DFT results

Q: What does r2SCAN on r2SCAN+rVV10 geometries give for a surface Mo atom (bonded to O and 10 Mo, and to O and C of the adsorbate; 1.2 Å below the adsorbate-free surface's top heavy atom; one of 2 alike) beside intact adsorbed RuCpEt(CO)2 on Mo(110) slab with a p(2×1) array of O adatoms in threefold-coordinated hollows (½ monolayer) (surface concentration Γ = 0.89 nm⁻²)?
A: The Bader charge of Mo (ground state) is 0.59 e, the Bader charge of Mo (with the core hole, counting its charge) is 0.13 e and the range of the initial-state Mo 3d5/2 shifts over the like atoms (highest less lowest) is 0.09 eV.

Q: What does r²SCAN give for Mo$_\text{i}$ migration in TiTaN$_2$ (I4$_1$/amd) (ordered phase of the alloy)?
A: The Bader charge of Mo (at the transition state) is 0.53 e, the magnetic moment of Mo (at the transition state) is 0.0 μB, the relaxation volume (at the transition state) is 23.6 Å³, the shortest Mo-N distance (at the transition state) is 1.96 Å, the shortest Mo-Ti distance (at the transition state) is 2.07 Å and the shortest Mo-Ta distance (at the transition state) is 2.48 Å.

Task: estimate the r2SCAN+rVV10 result for one Mo atom on a freestanding ML h-BN membrane with a single N-site vacancy (V_N) (adatom arriving from the upper side, at its relaxed position).
Answer: Bader charge of Mo 0.28 e, Hirshfeld moment of Mo 2.46 μB, net spin moment 3 μB and shortest Mo-B distance 2.13 Å

Task: estimate the r2SCAN on r2SCAN+rVV10 geometries result for a Mo atom (in F5Mo; bonded to 5 F, and to 2 O of the surface) of the adsorbed product of the step MoF6 → MoF5* + F* on bare monoclinic-phase HfO$_2$ ($\bar{1}$11) substrate (surface concentration Γ = 0.76 nm⁻²) (remark: the product may have lower forms; less sure, as electrons probably drifted into a level that the hole pulls down).
Answer: Bader charge of Mo (with the core hole, counting its charge) 2.65 e and adsorbate's gain of Bader electrons with the core hole (which overstates the charge transfer) 0.81

Task: estimate the r²SCAN result for an extra Mo atom in organosilicate glass (SiCOH) with two methyl groups to three Si (charge 0, mean over cells' lowest sites) (remark: the glass is a bond-switching model).
Answer: Bader charge of Mo 1.01 e and net spin moment 4 μB

Q: What does r2SCAN on r2SCAN+rVV10 geometries give for a Mo atom (in Cl4HMoO; bonded to O and 4 Cl, and to O of the surface) of the adsorbed product of the step O-H* + MoOCl4 → O-MoCl4(OH)* on (101)-oriented α-cristobalite SiO$_2$ with a single-silanol surface concentration of 4.9 × 10¹⁴ cm⁻² (surface concentration Γ = 0.61 nm⁻²) (remark: the product may have lower forms; less sure, as electrons probably drifted into a level that the hole pulls down)?
A: The Bader charge of Mo (with the core hole, counting its charge) is 2.12 e and the adsorbate's gain of Bader electrons with the core hole (which overstates the charge transfer) is 0.39.

Q: What does r2SCAN on r2SCAN+rVV10 geometries give for a Mo atom (in ClMoO2; bonded to 2 O and Cl, and to Si of the surface) of the adsorbed product of the step Si-H* + MoO2Cl2 → Si-MoO2Cl* + HCl on 4H-SiC(0001):H (one H on every first-layer Si) (surface concentration Γ = 1.02 nm⁻²) (remark: the product may have lower forms)?
A: The Bader charge of Mo (ground state) is 2.05 e.

Q: What does r²SCAN give for an additional Mo atom in phosphosilicate glass (PSG) containing one P atom for every eight Si atoms (q = +1, cell-to-cell mean) (remark: the glass is a bond-switching model; an electronic state is unsure)?
A: The Bader charge of Mo (at the transition state of migration) is 1.26 e, the net spin moment (at the transition state of migration) is 3.7 μB, the distance from Mo to its nearest atom (at the transition state of migration) is 1.95 Å and the strain energy of the glass (at the transition state of migration) is 4.66 eV.

Task: estimate the r2SCAN on r2SCAN+rVV10 geometries result for a Mo atom (in ClMoO2; bonded to 2 O and Cl, and to O of the surface) of the adsorbed product of the step O-H* + MoO2Cl2 → O-MoO2Cl* + HCl on GaAs(110) with one OH adsorbed at each top-layer Ga site and one H at each top-layer As site (surface concentration Γ = 0.74 nm⁻²) (remark: the surface is metastable, as it has a lower form; the product may have lower forms; less sure, as electrons probably drifted into a level that the hole pulls down).
Answer: Bader charge of Mo (with the core hole, counting its charge) 2.22 e and adsorbate's gain of Bader electrons with the core hole (which overstates the charge transfer) 0.63

Task: estimate the r2SCAN+rVV10 result for single Mo atom on S-deficient freestanding monolayer 1H-WS$_2$, one S atom removed from the top surface (adsorption site on approach from below).
Answer: Bader charge of Mo 0.86 e, Hirshfeld moment of Mo 3.81 μB, net spin moment 4 μB, shortest Mo-S distance 2.43 Å and shortest Mo-W distance 2.93 Å

Task: estimate the r²SCAN result for Mo on Ta's site in amorphous Ni50Ta50 (mean over sites) (remark: a learned potential made the glass).
Answer: Bader charge of Mo -0.15 e, Bader volume of Mo 16.4 Å³, magnetic moment of Mo 0.0 μB and distance from Mo to its nearest atom 2.49 Å

Task: estimate the r²SCAN result for a Mo vacancy next to substitutional O on the S site in 2H-MoS$_2$ (2H polytype, at the measured lattice, charge -2, atom: Mo with 1 O at 1.91 Å and 5 S at 2.35 to 2.45 Å, 1.9 Å from the defect).
Answer: Bader charge of Mo (ground state) 1.57 e and change in the Bader charge of Mo (from the perfect crystal) 0.31 e

Task: estimate the r2SCAN on r2SCAN+rVV10 geometries result for a Mo atom (in Cl3MoO; bonded to O and 3 Cl, and to Ni and Al of the surface) of reacted MoOCl4 (split into Cl3MoO (on Al and Ni) and Cl (on Al and Ni)) on bare NiAl(110) (coverage 1.08 per nm²) (remark: other products may be lower).
Answer: Bader charge of Mo (ground state) 1.54 e, Bader charge of Mo (with the core hole, counting its charge) 1.12 e and adsorbate's gain of Bader electrons with the core hole (which overstates the charge transfer) 1.26

Task: estimate the r²SCAN result for Mo_i in amorphous SiO$_2$ (q = +2, ensemble mean over amorphous models, lowest-energy site in each) (remark: a learned potential made the glass).
Answer: Bader charge of Mo 1.49 e and net spin moment 4 μB

Task: estimate the r2SCAN on r2SCAN+rVV10 geometries result for a Mo atom (bonded to 5 Cl, and to Al of the surface) of intact adsorbed MoCl5 on clean RuAl(110) surface (surface concentration Γ = 1.00 nm⁻²) (remark: at best metastable, as a reacted form is lower).
Answer: Bader charge of Mo (ground state) 1.32 e and local spin moment of Mo (ground state) -1.48 μB

Task: estimate the r²SCAN result for substitutional Mo solute on the Ru site at a coherent (10$\bar{1}$2) twin boundary in Ru (P6$_3$/mmc).
Answer: Bader charge of Mo (on the tighter site in the fault plane) 0.83 e, distance from Mo to its nearest atom (on the tighter site in the fault plane) 2.526 Å, Bader charge of Mo (far from the fault) 0.85 e, distance from Mo to its nearest atom (far from the fault) 2.644 Å and relaxation volume (far from the fault) 1.9 Å³

Q: What does r²SCAN give for Mo migration by the vacancy mechanism in RuTi (Pm-3m) (on Ru's site, paired with a vacancy of Ru)?
A: The Bader charge of Mo (at the transition state) is -0.92 e, the magnetic moment of Mo (at the transition state) is 0.0 μB, the relaxation volume (at the transition state) is 3.9 Å³, the shortest Mo-Ti distance (at the transition state) is 2.65 Å and the shortest Mo-Ru distance (at the transition state) is 3.04 Å.

Task: estimate the r²SCAN result for an extra Mo atom in amorphous Ni55W45 (relaxed from the largest voids, mean over sites) (remark: a learned potential made the glass).
Answer: Bader charge of Mo (at the easiest hop's saddle) 0.32 e, Bader volume of Mo (at the easiest hop's saddle) 14.2 Å³, magnetic moment of Mo (at the easiest hop's saddle) 0.0 μB and distance from Mo to its nearest atom (at the easiest hop's saddle) 2.38 Å

Q: What does r²SCAN give for a Mo atom (bonded to 2 O at 2.18 to 2.38 Å and 9 Mo at 2.59 to 3.23 Å; in the electrode's outer plane) in a stack of amorphous SiO$_2$ capacitor with Mo(110) electrodes and 1.8 excess O atoms per nm² (remark: one small model of the interface; the stack has a lower, rebuilt form)?
A: The Bader charge of Mo (ground state) is 0.43 e.

Task: estimate the r2SCAN on r2SCAN+rVV10 geometries result for a Mo atom (in ClMoO2; bonded to 2 O and Cl, and to O of the surface) of the adsorbed product of the step MoO2Cl2 → MoO2Cl* + Cl* on clean bixbyite In$_2$O$_3$(111) surface (surface concentration Γ = 0.56 nm⁻²) (remark: the product may have lower forms; less sure, as electrons probably drifted into a level that the hole pulls down).
Answer: Bader charge of Mo (with the core hole, counting its charge) 2.25 e and adsorbate's gain of Bader electrons with the core hole (which overstates the charge transfer) 0.61

Task: estimate the r2SCAN on r2SCAN+rVV10 geometries result for a Mo atom (in Cl3MoO; bonded to O and 3 Cl, and to O of the surface) of reacted MoOCl4 (split into Cl3MoO (on O and Ti) and Cl (on Ti)) on clean anatase TiO$_2$(101) (surface concentration Γ = 0.86 nm⁻²) (remark: other products may be lower).
Answer: Bader charge of Mo (ground state) 2.49 e

Q: What does r²SCAN give for vacancy-mediated Mo diffusion in Ir (Fm$\bar{3}$m) (substituting for Ir, as a complex with a vacant Ir site)?
A: The Bader charge of Mo (in the lowest state) is 1.22 e, the magnetic moment of Mo (in the lowest state) is 0.0 μB, the relaxation volume (in the lowest state) is -4.2 Å³ and the shortest Mo-Ir distance (in the lowest state) is 2.70 Å.

Q: What does r²SCAN give for Mo$_\text{i}$ migration in W$_2$C (P$\bar{3}$1m)?
A: The Bader charge of Mo (in the lowest state) is 0.57 e, the magnetic moment of Mo (in the lowest state) is 0.0 μB, the relaxation volume (in the lowest state) is 16.1 Å³, the shortest Mo-C distance (in the lowest state) is 2.18 Å and the shortest Mo-W distance (in the lowest state) is 2.37 Å.

Q: What does r²SCAN give for Mo_i in amorphous Zn$_2$SiO$_4$ (q = +3, ensemble mean over amorphous models, lowest-energy site in each) (remark: a learned potential made the glass)?
A: The Bader charge of Mo is 1.98 e and the net spin moment is 3 μB.